Computed values

When CmAsO4 (I4_1/a, no. 88) is calculated with HSE06, the theoretical minimum direct band gap is 5.59 eV and the theoretical E_gap with SO coupling is 4.93 eV.